Q: What does HISS give for tetragonal VAu (P4/nmm, #129)?
A: The calculated E_gap is 0.00 eV.

Task: estimate the PET-OMat-S (machine-learned potential) result for monoclinic Sc4PAsSb2 (P2/m, #10).
Answer: shear modulus (VRH average) 39.37 GPa, Young's modulus (Voigt–Reuss–Hill average) 100.8 GPa, Poisson's ratio (Hill) 0.280, polycrystalline longitudinal sound velocity 5.130 km/s, transverse sound velocity vt of the polycrystalline aggregate 2.836 km/s and Debye temperature from elastic wave velocities 333.5 K

Task: estimate the HSEsol result for monoclinic Fe2As2O7 (C2/m, #12).
Answer: maximum local spin moment 3.678 μB

Task: estimate the DFT-PBEsol result for triclinic Ca3MgAs2N6 (P1, #1).
Answer: shear modulus (VRH average) 50.33 GPa, Young's modulus (Voigt–Reuss–Hill average) 131.5 GPa, maximum zone-centre phonon frequency ω_max of the modelled cell 824.9 cm^-1, enthalpy of mixing ΔH_mix from the Cmc21 end members Mg2AsN3 and Ca2AsN3 16.59 meV/atom, Poisson's ratio (Hill) 0.306 and polycrystalline longitudinal sound velocity 6.980 km/s

Q: What does HISS give for tetragonal MgAlGaSnAs4 (I-4, #82) (pressure: 1 GPa)?
A: The calculated E_gap is 2.08 eV.

Task: estimate the DFT-PBEsol result for orthorhombic LiAg3TiSe2S2 (Cmm2, #35) (remark: doubtful: the cell and its end members may not have kept one structure).
Answer: enthalpy of mixing ΔH_mix from the P-43m end members LiAg3TiSe4 and LiAg3TiS4 -1.154 meV/atom

Q: What does DFT-PBEsol give for ScInSe2 (Amm2)?
A: The calculated E_gap is 0.00 eV.

Q: What does hybrid DFT (HSE06) give for monoclinic Tl3In2Cl2Br3 (Cm, #8) (biaxial ε∥ = -1.2%, (001) plane) (remark: without LO-TO splitting)?
A: The highest Γ-point phonon frequency is 120 cm^-1.